Within r2SCAN+rVV10, spinel copper cobalt sulfide is found to have a shear modulus of 49 GPa and an E of 130 GPa. delta-AuSn [P6₃/mmc] was studied in DFT (r2SCAN), where its shear modulus equals 23 GPa and its E equals 64 GPa. When AuSn (P63/mmc) is measured, the Young's modulus is 71 GPa (δ, polycrystal, resonance). monoclinic Li₃AuBi [P2₁/m] was studied in DFT (r2SCAN), where its shear modulus equals 17 GPa and its E equals 45 GPa. Within DFT-PBEsol, hexagonal Mo₂Ni₃Ge [P6₃/mmc] is found to have a shear modulus of 126 GPa and an E of 326 GPa. Within DFT (r2SCAN), tetragonal ZrInSn [I4₁/amd] is found to have a shear modulus of 45 GPa and an E of 116 GPa. tetragonal FeVSbO₆ [P4₂nm] was studied in r2SCAN+U, where its shear modulus equals 114 GPa and its E equals 293 GPa. RbDy2CuSe4 [Cmcm] was studied in DFT (r2SCAN), where its shear modulus equals 29 GPa and its E equals 72 GPa. Within r2SCAN+rVV10, AgCd2AlS4 [Pmn21] is found to have a shear modulus of 18 GPa and an E of 48 GPa.